{"compound": "h-BN", "system": "vacancy-Be pair (VN–BeB), at the measured lattice, charge -2, atom: B with 2 N at 1.51 to 1.58 Å, 1 B at 1.92 Å and 1 Be at 2.10 Å, 1.2 Å from the defect", "method": "r2SCAN", "B Bader charge q (ground state) [e]": 0.89, "change in B Bader charge relative to the perfect crystal [e]": -1.33}
{"compound": "excess boron atom in a-W₂N", "system": "in one cell, at the most stable site, with nearby atoms W 2.23, W 2.23, W 2.24, W 2.25, W 2.29, W 2.36, W 2.53 Å away", "method": "r2SCAN", "remark": "a learned potential made the glass", "B Bader charge [e]": -1.17, "approximate partial molar volume of boron (per atom) [Å³]": 5.5, "Δr_max over all host atoms (found for W) [angstrom]": 0.30}
{"compound": "Ti₂AlN (titanium aluminum nitride)", "space_group": "P6₃/mmc", "system": "boron trapped by the aluminum vacancy, B adjacent to 6 Al and 6 Ti", "method": "r2SCAN", "Bader charge on B [e]": -1.60, "B Bader volume [Å³]": 19.5}
{"compound": "CNTi₂", "space_group": "I4₁/amd", "system": "migration of the B interstitial, highest TS for 2D diffusion in the (001) plane, B coordination: 1 N + 1 C", "method": "r2SCAN", "Bader charge on B [e]": 1.31, "B Bader volume [Å³]": 3.6}
{"compound": "HfC (hafnium carbide)", "space_group": "Fm3̄m", "system": "migration of the B interstitial, at the top of the highest barrier on the 3D diffusion pathway, 2 C neighboring B", "method": "r2SCAN", "Bader charge on B [e]": 1.17, "B Bader volume [Å³]": 4.1}
{"compound": "Ta", "space_group": "Im-3m", "system": "B migration by the interstitial mechanism, at the highest saddle for diffusion in three dimensions, B next to 4 Ta", "method": "r2SCAN", "Bader charge on B [e]": -1.47, "B Bader volume [Å³]": 11.6}
{"compound": "bare (010) β-Ga₂O₃", "system": "B atom (in B2H5; bonded to 4 H and B) of reacted B2H6 (split into B2H5 (on O) and H (on Ga)), 0.73 nm⁻² coverage", "method": "r2SCAN on r2SCAN+rVV10 geometries", "remark": "the surface is metastable, as it has a lower form; other products may be lower", "ground-state QTAIM charge of B [e]": 1.78, "Bader charge on B in the core-hole state, including the charge of the hole [e]": -0.19, "gain in QTAIM electron population of the adsorbate due to the core hole (exaggerates the charge transfer)": 0.19}
{"compound": "Hf", "space_group": "P63/mmc", "system": "B trapped at a vacancy, B next to 6 Hf", "method": "r2SCAN", "Bader charge on B [e]": -2.19, "B Bader volume [Å³]": 15.4}